formula & space group & theory & distance to the next valence band [eV] \\
\hline
Fr$_2$PbCl$_6$ & Fm$\bar{3}$m & r2SCAN+rVV10 & 0.00 \\
PIO4 & C2/c & r2SCAN & 0.12 \\
Na$_2$H$_2$S & I4/mmm & r2SCAN & 0.00 \\
Ba$_3$Ir$_2$H$_{12}$ & P$\bar{3}$m1 & r2SCAN & 0.00 \\